Calculated properties

Task: estimate the DFT-r2SCAN result for an O atom (bonded to 4 In; 3.57 Å from the defect) at an O vacancy with one H 2.8 Å away (charge -1; as H on metal; the missing O was bonded to 3 In and 1 Ga; the metals nearest to the vacant site are Ga at 1.4 Å, In at 2.0 Å, In at 2.5 Å, In at 3.6 Å and Ga at 3.9 Å) in a-In–Ga–Zn–O with cation ratio In:Ga:Zn = 3:1:1 (remark: not checked against measurements; a learned potential made the glass; metals trap two of the electrons, and in HSE06 such forms are almost never as stable as charge +1; without the cell's charged background, about 0.2 eV higher per unit of positive charge; with the core hole its sign may differ).
Answer: initial-state ΔBE(O 1s) vs. the O mean in the defect-free film -0.07 eV and initial-state ΔBE(O 1s) vs. the same atom without the defect -0.09 eV

Q: What does DFT-r2SCAN give for an O atom (bonded to 3 In; 3.12 Å from the defect) at an O vacancy holding one H (charge +1; as H on metal; the missing O was bonded to 2 In and 2 Ga; nearest metals Ga at 1.8 Å, Ga at 2.1 Å, In at 2.5 Å, In at 2.6 Å and In at 3.6 Å) in a-In–Ga–Zn–O with cation ratio In:Ga:Zn = 3:2:1 (remark: not checked against measurements; a learned potential made the glass; without the cell's charged background, about 0.2 eV higher per unit of positive charge; with the core hole its sign may differ)?
A: The initial-state ΔBE(O 1s) vs. the O mean in the defect-free film is -0.07 eV and the initial-state ΔBE(O 1s) vs. the same atom without the defect is 0.14 eV.